Task: estimate the r2SCAN on r2SCAN+rVV10 geometries result for a surface Mg atom (bonded to 5 O, and to N of the adsorbate; level with the adsorbate-free surface's top heavy atom) beside intact adsorbed aniline on bare MgO(100) (coverage 0.71 per nm²).
Answer: Bader charge on Mg in the ground state 1.68 e and Q_Bader of Mg (final state, incl. core-hole charge) 2.27 e